First-principles data

Within DFT-r2SCAN, an In atom (bonded to 6 O; to 5 O without the defect; 3.35 Å from the defect) at an O vacancy (charge +2; the missing O was bonded to 2 In and 1 Zn; nearest metals Zn at 2.0 Å, In at 2.3 Å, In at 2.6 Å, Ga at 3.2 Å and Zn at 3.3 Å) in amorphous In-Ga-Zn oxide (In:Ga:Zn = 3:1:2) (remark: not checked against measurements; a learned potential made the glass; without the cell's charged background, about 0.2 eV higher per unit of positive charge; with the core hole its sign may differ) is found to have an initial-state In 1s binding energy relative to the average for indium in the defect-free film of -0.07 eV and an In 1s BE shift (initial state only, same atom, defective minus pristine) of -0.02 eV.

An In atom (bonded to 6 O; to 5 O without the defect; 1.99 Å from the defect) at an O vacancy (charge +2; the missing O was bonded to 2 In and 1 Zn; nearest metals In at 2.0 Å, In at 2.1 Å, Zn at 2.3 Å, Ga at 3.1 Å and Zn at 3.2 Å) in low-density a-InGaZnO4 model with ρ = 5.24 g·cm⁻³ was studied in DFT-r2SCAN (remark: not checked against measurements; a learned potential made the glass; includes a lasting rearrangement of the glass; without the cell's charged background, about 0.2 eV higher per unit of positive charge; with the core hole its sign may differ), where its initial-state In 1s binding energy relative to the average for indium in the defect-free film equals 0.48 eV and its In 1s BE shift (initial state only, same atom, defective minus pristine) equals 0.33 eV.

Within DFT-r2SCAN, an In atom (bonded to 5 O; 2.55 Å from the defect) at interstitial H (charge -1; as a hydroxyl; nearest metals In at 2.5 Å, In at 2.6 Å, In at 2.8 Å, In at 2.8 Å and Zn at 3.4 Å) in amorphous In-Ga-Zn-O (In:Ga:Zn = 10:1:1) (remark: not checked against measurements; a learned potential made the glass; it may ionize in a larger cell; metals trap two of the electrons, and in HSE06 such forms are almost never as stable as charge +1; without the cell's charged background, about 0.2 eV higher per unit of positive charge; with the core hole its sign may differ) is found to have an initial-state In 1s binding energy relative to the average for indium in the defect-free film of 0.28 eV and an In 1s BE shift (initial state only, same atom, defective minus pristine) of 0.09 eV.

Within DFT-r2SCAN, an In atom (bonded to 5 O; 3.84 Å from the defect) at an O vacancy holding one H (charge +1; as H on metal; the missing O was bonded to 4 In; nearest metals In at 2.0 Å, In at 2.1 Å, In at 2.4 Å, In at 2.4 Å and In at 3.7 Å) in amorphous In2O3 (remark: not checked against measurements; a learned potential made the glass; without the cell's charged background, about 0.2 eV higher per unit of positive charge; with the core hole its sign may differ) is found to have an initial-state In 1s binding energy relative to the average for indium in the defect-free film of 0.06 eV and an In 1s BE shift (initial state only, same atom, defective minus pristine) of 0.13 eV.